ordered Mg0.2Hg0.6Zn0.2Te (space group Cm, No. 8), neutral Hg monovacancy (site 1 of 3), 30-atom supercell, elemental reference states
functional: PET-OMat-S (machine-learned potential)
defect formation energy: 1.37 eV

BaMgBiH (space group P3m1)
functional: DFT-HSE06
average electron effective mass: 0.24 m₀

AlB2-type hafnium diboride (space group P6/mmm, No. 191), Rh substitutional on Hf, 1 of 8 replaced
functional: DFT-PBEsol
substitution energy: 4.31 eV

MoSi4Ti3 (space group Pm, No. 6), neutral Ti monovacancy (site 1 of 3), 32 atoms per supercell
functional: OFR2
DOS near E_F (about ±0.4 eV): 0.538 states/eV per atom

Au7Pd3 (space group C2/m, No. 12), Pt substitutional on Au (site 3 of 4), 14.3% Pt substitution
functional: DFT (LDA)
DOS near E_F (about ±0.4 eV): 0.631 states/eV per atom

CCeCr2Si2 (space group P4/mmm, No. 123), neutral Cr antisite on the Si site, 24-atom supercell, elemental reference states
functional: DFT-PBEsol
defect formation energy: 2.22 eV

Mg4O7Zn3 (space group R-3m, No. 166), In substitutional on Zn (site 1 of 2), 11.1% In substitution
functional: DFT-r2SCAN
a: 3.020 Å
unit-cell edge length c: 51.88 Å
average distance from the impurity site to the 6 nearest atoms: 2.214 Å
relative change in mean atomic volume: 3.024 %

AgAl3NiPt (space group P3m1, No. 156), (11-20) slab, film thickness 8.6 Å
functional: EV93
DOS near E_F (about ±0.2 eV): 0.432 states/eV per atom

HgLa4Mg2Sn (space group Pmmm, No. 47)
functional: DFT-HSE06
Debye temperature from elastic wave velocities: 208.8 K

Ag5AuSn2 (space group Amm2, No. 38)
functional: DFT-PBEsol
highest phonon frequency at q = 0 for the cell used in the calculation: 165.1 cm-1

AuBi2K5 (space group R-3m, No. 166), neutral Au antisite on the Bi site, 32 atoms per supercell
functional: DFT-r2SCAN
remark: doubtful: the moment doesn't fit the electron count, so bands are partly filled on this k-mesh
total spin moment m_s of the cell: 1.5 Bohr magnetons
max. atomic spin moment m_s: 0.086 Bohr magnetons

Ca2MgPt7P3 (space group I-4m2), neutral Mg interstitial, 26-atom cell
functional: DFT-r2SCAN
maximum displacement of a host atom from its unrelaxed position: 0.191 Å